DFT results

Compound; Functional; Remark; ΔH(298 K) of reaction [kJ mol⁻¹]
gas-phase reaction W(OiPr)5 → WH(OiPr)4 + Me2CO; ωB97M(2)//PBE0-D3(BJ); not checked against measurements; 170.9